crystal, symmetry, method, bulk modulus [GPa]
CaTh3As4, Pm-3m, r²SCAN, 93